Calculated properties

r²SCAN predicts that the B interstitial at the coincidence-lattice interface between tetragonal WSi₂(110) and Si-terminated 3C-SiC(111) (solute at the most stable interstitial site, one per 0.71 nm², 4:9 coincidence cell, 0.2° rotation, SiC strained by -1.7% and -2.5%) (remark: not checked against measurements; an idealized interface, with no sites tried inside the SiC) has an energy of the segregated solute minus that of the solute at an interstitial site in bulk WSi₂ of -2.25 eV.